According to r2SCAN meta-GGA, RhIrPt2 (P4mm) has an elastic constant C11 of 487 GPa, an elastic constant C12 of 185 GPa, an elastic constant C13 of 226 GPa, an elastic constant C33 of 417 GPa, an elastic constant C44 of 125 GPa and an elastic constant C66 of 114 GPa.
At the r2SCAN meta-GGA level, Zr6CoPd2 (P-62m, #189) shows an elastic constant C11 of 159 GPa, an elastic constant C12 of 114 GPa, an elastic constant C13 of 93.1 GPa, an elastic constant C33 of 170 GPa and an elastic constant C44 of 33.7 GPa.
According to r2SCAN meta-GGA, La2RuZn (P2_1/m, #11) (remark: elastically unstable) has an elastic constant C11 of 63.8 GPa, an elastic constant C12 of 42.8 GPa, an elastic constant C13 of 37.4 GPa, an elastic constant C22 of 80.1 GPa, an elastic constant C23 of 54.5 GPa and an elastic constant C33 of 78.5 GPa.
According to r2SCAN meta-GGA, dhcp Sm has an elastic constant C11 of 64.7 GPa, an elastic constant C12 of 26.6 GPa, an elastic constant C13 of 17.1 GPa, an elastic constant C33 of 73.3 GPa and an elastic constant C44 of 18.4 GPa.
According to r2SCAN meta-GGA, Sr3GaRhO6 (R-3c, #167) has an elastic constant C11 of 222 GPa, an elastic constant C12 of 85.0 GPa, an elastic constant C13 of 61.0 GPa, an elastic constant C33 of 283 GPa, an elastic constant C44 of 53.3 GPa and an elastic constant C14 of 10.2 GPa.
At the r2SCAN meta-GGA level, BaCaGa4 (Immm) shows an elastic constant C11 of 98.9 GPa, an elastic constant C12 of 34.3 GPa, an elastic constant C13 of 18.1 GPa, an elastic constant C22 of 111 GPa, an elastic constant C23 of 18.1 GPa and an elastic constant C33 of 73.8 GPa.
At the r2SCAN meta-GGA level, Zr3NiAl2C (Fd-3m, #227) shows an elastic constant C11 of 295 GPa, an elastic constant C12 of 85.6 GPa and an elastic constant C44 of 109 GPa.
At the r2SCAN meta-GGA level, AlP (P42/mnm) shows an elastic constant C11 of 109 GPa, an elastic constant C12 of 67.5 GPa, an elastic constant C13 of 56.3 GPa, an elastic constant C33 of 172 GPa, an elastic constant C44 of 39.5 GPa and an elastic constant C66 of 32.5 GPa.
At the r2SCAN+rVV10 level, Au2(Se6)(AsF6)2 (P-1, #2) shows an elastic constant C24 of -4.0 GPa, an elastic constant C25 of 5.4 GPa, an elastic constant C26 of 4.4 GPa, an elastic constant C34 of 4.3 GPa, an elastic constant C35 of -8.7 GPa and an elastic constant C36 of -7.0 GPa.
At the r2SCAN+rVV10 level, TaWS4 (Cmm2, #35) (remark: elastically unstable) shows an elastic constant C11 of 233 GPa, an elastic constant C12 of 11.3 GPa, an elastic constant C13 of 60.2 GPa, an elastic constant C22 of 49.8 GPa, an elastic constant C23 of 3.0 GPa and an elastic constant C33 of 230 GPa.
At the r2SCAN meta-GGA level, PtCu2Ag (Cmmm) shows an elastic constant C11 of 245 GPa, an elastic constant C12 of 164 GPa, an elastic constant C13 of 117 GPa, an elastic constant C22 of 184 GPa, an elastic constant C23 of 158 GPa and an elastic constant C33 of 251 GPa.
At the r2SCAN+rVV10 level, C26H20N2O8 (P-1, #2) shows an elastic constant C44 of 7.0 GPa, an elastic constant C55 of 16.8 GPa, an elastic constant C66 of 6.8 GPa, an elastic constant C14 of -1.0 GPa, an elastic constant C15 of 11.2 GPa and an elastic constant C16 of -4.5 GPa.
According to r2SCAN meta-GGA, AgSn4(PO4)6 (P-1, #2) has an elastic constant C45 of -15.4 GPa, an elastic constant C46 of 6.3 GPa and an elastic constant C56 of 15.7 GPa.
At the r2SCAN meta-GGA level, BaSrGaAl (Amm2, #38) shows an elastic constant C44 of 16.7 GPa, an elastic constant C55 of 6.4 GPa and an elastic constant C66 of 21.5 GPa.
At the r2SCAN+U level, WP2O7 (P2_1, #4) shows an elastic constant C44 of 77.8 GPa, an elastic constant C55 of 25.6 GPa, an elastic constant C66 of 70.1 GPa, an elastic constant C15 of -14.9 GPa, an elastic constant C25 of -33.6 GPa and an elastic constant C35 of -18.3 GPa.
At the r2SCAN meta-GGA level, BaRhGa4 (Pmma, #51) shows an elastic constant C11 of 108 GPa, an elastic constant C12 of 53.3 GPa, an elastic constant C13 of 33.0 GPa, an elastic constant C22 of 106 GPa, an elastic constant C23 of 37.5 GPa and an elastic constant C33 of 77.1 GPa.
According to r2SCAN+rVV10, C5H4Br2CuN (P2_1/c, #14) has an elastic constant C46 of 1.2 GPa.
At the r2SCAN meta-GGA level, K2Si2O5 (Cc) shows an elastic constant C44 of 33.9 GPa, an elastic constant C55 of 28.4 GPa, an elastic constant C66 of 33.1 GPa, an elastic constant C15 of 5.0 GPa, an elastic constant C25 of 4.6 GPa and an elastic constant C35 of 3.2 GPa.
According to r2SCAN meta-GGA, ZrCu6Si2 (P4/mmm) has an elastic constant C11 of 214 GPa, an elastic constant C12 of 103 GPa, an elastic constant C13 of 147 GPa, an elastic constant C33 of 192 GPa, an elastic constant C44 of 90.3 GPa and an elastic constant C66 of 71.1 GPa.
At the r2SCAN meta-GGA level, Mn2B3 (Cmcm) shows an elastic constant C44 of 188 GPa, an elastic constant C55 of 151 GPa and an elastic constant C66 of 151 GPa.
At the r2SCAN meta-GGA level, YRhCu4 (Cmmm) shows an elastic constant C44 of 59.0 GPa, an elastic constant C55 of 51.5 GPa and an elastic constant C66 of 63.5 GPa.
According to r2SCAN meta-GGA, Ba2Ge5Si3O18 (P-6) has an elastic constant C11 of 197 GPa, an elastic constant C12 of 71.5 GPa, an elastic constant C13 of 89.0 GPa, an elastic constant C33 of 245 GPa and an elastic constant C44 of 56.5 GPa.
At the r2SCAN meta-GGA level, SrLaCuS3 (Pnma, #62) shows an elastic constant C11 of 124 GPa, an elastic constant C12 of 33.4 GPa, an elastic constant C13 of 50.4 GPa, an elastic constant C22 of 124 GPa, an elastic constant C23 of 47.1 GPa and an elastic constant C33 of 104 GPa.
At the r2SCAN meta-GGA level, LiTbP4O12 (C2/c, #15) shows an elastic constant C11 of 134 GPa, an elastic constant C12 of 13.1 GPa, an elastic constant C13 of 38.9 GPa, an elastic constant C22 of 140 GPa, an elastic constant C23 of 36.2 GPa and an elastic constant C33 of 114 GPa.